Within RPBE, neutral V$_{\mathrm{Si}}$ (next to 4 Ni, 2 Pt and 2 Si) in NiPtSi$_{2}$ (Pmc2$_{1}$) (32-site supercell, all Δμ = 0 relative to the elemental phases) (remark: doubtful: it includes the strain energy of another functional's geometry) is found to have a formation energy of 0.88 eV.
Neutral O$_{\mathrm{i}}$ in face-centered cubic zirconium (27-site supercell, all Δμ = 0 relative to the elemental phases) was studied in GGA-PBEsol, where its formation energy equals -5.74 eV.
Within SevenNet-l3i5 (machine-learned potential), a neutral Cu interstitial in CuPt-ordered Ga2PAs (R3m) (28-atom cell, from the pure elements) is found to have a formation energy of 0.98 eV.
A neutral Te-on-Bi antisite (site 2 of 2) in BiScSTe2 (R3m) (30-atom cell, from the pure elements) was studied in PBE+D3(BJ), where its formation energy equals 0.90 eV.
Within r²SCAN+D3(BJ), neutral Sb$_{\mathrm{As}}$ (site 4 of 4) in Al$_{2}$Ga$_{3}$As$_{4}$Sb (R3m) (30-site supercell, all Δμ = 0 relative to the elemental phases) (remark: doubtful: it includes the strain energy of another functional's geometry) is found to have a formation energy of 0.80 eV.
A neutral In-on-As antisite in Ni6InAs (P4/mmm) (32-atom cell, from the pure elements) was studied in MACE-MPA-0 (machine-learned potential), where its formation energy equals 0.67 eV.
Within GGA-PBE, neutral C$_{\mathrm{i}}$ in carbon (Fd$\bar{3}$m) (54-site supercell, all Δμ = 0 relative to the elemental phases) (remark: doubtful) is found to have a formation energy of 12.17 eV.
Within r²SCAN+D3(BJ), neutral Te$_{\mathrm{i}}$ in Hf$_{2}$S$_{2}$SeTe (P3m1) (24-site supercell, all Δμ = 0 relative to the elemental phases) is found to have a formation energy of 2.83 eV.
Neutral C$_{\mathrm{i}}$ in metallic silver (Fm$\bar{3}$m) (27-site supercell, all Δμ = 0 relative to the elemental phases) was studied in r²SCAN+D4 (remark: doubtful: it includes the strain energy of another functional's geometry), where its formation energy equals 3.86 eV.
Within GGA-PBE, neutral As$_{\mathrm{i}}$ in As$_{2}$Sb$_{2}$SeTe$_{5}$ (Cm) (30-site supercell, all Δμ = 0 relative to the elemental phases) is found to have a formation energy of 1.27 eV.
Within r²SCAN, neutral V$_{\mathrm{P}}$ in NaCl-type zirconium monophosphide (supercell of 32 atoms, under phosphorus-rich conditions) (remark: doubtful) is found to have a formation energy of 2.86 eV.
Within GGA-PBEsol, a neutral O vacancy (next to 6 Sr) in BaSr2O3 (P-3m1) (24-atom cell, from the pure elements) is found to have a formation energy of 6.30 eV.
Neutral V$_{\mathrm{Sn}}$ (site 1 of 2) in Sn$_{2}$InCuP$_{4}$ (I$\bar{4}$) (32-site supercell, all Δμ = 0 relative to the elemental phases) was studied in GGA-PBEsol, where its formation energy equals 3.57 eV.
Within SevenNet-0 (machine-learned potential), neutral V$_{\mathrm{As}}$ in chalcopyrite zinc silicon diarsenide (32-site supercell, all Δμ = 0 relative to the elemental phases) is found to have a formation energy of 2.16 eV.
Neutral V$_{\mathrm{Hf}}$ in HfSiC$_{2}$ (R3m) (28-site supercell, all Δμ = 0 relative to the elemental phases) was studied in PET-OMat-S (machine-learned potential), where its formation energy equals 6.56 eV.
Neutral V$_{\mathrm{S}}$ in MoWSSe$_{3}$ (P3m1) (24-site supercell, all Δμ = 0 relative to the elemental phases) was studied in LDA (remark: doubtful: it includes the strain energy of another functional's geometry), where its formation energy equals 3.82 eV.
A neutral Ir-on-Ni antisite (site 2 of 3) in Ni3IrSi4 (Pm) (32-atom cell, from the pure elements) was studied in r²SCAN (remark: doubtful: it includes the strain energy of another functional's geometry), where its formation energy equals -0.47 eV.
Within PBE+D3(BJ), neutral N$_{\mathrm{i}}$ in MgCu2-type Al$_{2}$Ca (supercell of 24 atoms, under calcium-rich conditions) (remark: doubtful: it includes the strain energy of another functional's geometry) is found to have a formation energy of -0.77 eV.
Neutral C$_{\mathrm{i}}$ in CuAl$_{2}$ (P$\bar{3}$m1) (supercell of 27 atoms, under copper-rich conditions) was studied in GGA-PBEsol (remark: doubtful), where its formation energy equals 1.61 eV.
Neutral In$_{\mathrm{Au}}$ in In$_{2}$Au$_{4}$Rb (I4/mcm) (28-site supercell, all Δμ = 0 relative to the elemental phases) was studied in PBE+D4 (remark: doubtful: it includes the strain energy of another functional's geometry), where its formation energy equals 0.09 eV.
Neutral Ge$_{\mathrm{i}}$ in ordered Ge$_{1.5}$Si$_{1.5}$N$_{4}$ (P31c) (28-site supercell, all Δμ = 0 relative to the elemental phases) was studied in PET-OMat-S (machine-learned potential), where its formation energy equals 4.41 eV.
Within rev-vdW-DF2, neutral V$_{\mathrm{Mo}}$ in MoPtSe$_{3}$Te (P3m1) (24-site supercell, all Δμ = 0 relative to the elemental phases) is found to have a formation energy of 3.23 eV.
Neutral V$_{\mathrm{Al}}$ (site 3 of 4) in Al$_{5}$Ta$_{3}$ (Pmmm) (supercell of 32 atoms, under aluminum-rich conditions) was studied in GGA-PBE, where its formation energy equals 1.38 eV.
Within rVV10, neutral Si$_{\mathrm{Te}}$ in chromium silicon tritelluride (R$\bar{3}$) (30-site supercell, all Δμ = 0 relative to the elemental phases) is found to have a formation energy of 1.87 eV.
Within LAK, neutral V$_{\mathrm{C}}$ (site 5 of 5) in ordered W$_{0.8}$Mo$_{0.2}$C (Cm) (30-site supercell, all Δμ = 0 relative to the elemental phases) (remark: doubtful: it includes the strain energy of another functional's geometry) is found to have a formation energy of 2.64 eV.
Neutral V$_{\mathrm{Ag}}$ in β-MgAgSb (24-site supercell, all Δμ = 0 relative to the elemental phases) was studied in WC (remark: doubtful: it includes the strain energy of another functional's geometry), where its formation energy equals 0.31 eV.
Neutral Te$_{\mathrm{i}}$ in Hf$_{2}$SSe$_{2}$Te (P3m1) (24-site supercell, all Δμ = 0 relative to the elemental phases) was studied in PET-OMat-S (machine-learned potential) (remark: doubtful: it includes the strain energy of another functional's geometry), where its formation energy equals 2.72 eV.
A neutral O vacancy (4-fold site) in ScBiO2S (P-6m2) (30-atom cell, from the pure elements) was studied in LDA (remark: doubtful: it includes the strain energy of another functional's geometry), where its formation energy equals 3.79 eV.
Neutral Y$_{\mathrm{Nb}}$ in yttrium orthoniobate (P2/c) (24-site supercell, all Δμ = 0 relative to the elemental phases) was studied in GGA-PBEsol (remark: doubtful: it includes the strain energy of another functional's geometry), where its formation energy equals 3.28 eV.
Neutral Y$_{\mathrm{Sc}}$ in InScYN$_{3}$ (P3m1) (24-site supercell, all Δμ = 0 relative to the elemental phases) was studied in r²SCAN, where its formation energy equals 0.43 eV.
A neutral B interstitial in WMoB (P3m1) (27-atom cell, from the pure elements) was studied in GGA-PBEsol, where its formation energy equals -0.04 eV.
Neutral V$_{\mathrm{Sr}}$ (site 3 of 3) in CdSr$_{5}$O$_{6}$ (Pmmm) (24-site supercell, all Δμ = 0 relative to the elemental phases) was studied in GGA-PBEsol, where its formation energy equals 7.83 eV.